Simulation summary

With phonons alone in PBEsol, at 300 K, we obtain for Hf2TcAl (space group Fm-3m) an electron mean free path at 300 K of 6.0 nm.
With HSE06, we obtain for monoclinic dinitrogen tetroxide a computed Eg of 4.27 eV.